[GGA-PBEsol] rhombohedral GeCr2VSe6 [#146]: net moment = 0.73 μB/atom
[GGA-PBEsol] tetragonal FeNi5W2 [#139]: volume = 11.5 Å³/atom
[r²SCAN] monoclinic Zr3N2 [#12], Ti atom occupying a Zr lattice site (site 1 of 2), on 1 of 21 sublattice sites: lattice constant a = 5.569 Å, lattice constant b = 9.850 Å, lattice constant c = 3.261 Å, mean distance from the doped site to its 4 nearest neighbours = 2.216 Å, change in volume per atom = -1.062 %
[GGA-PBEsol] D019 Ti3Sn(0001) surface [#194], 9.4 Å thick film: density of states within about 0.2 eV of the Fermi level = 1.483 states/eV per atom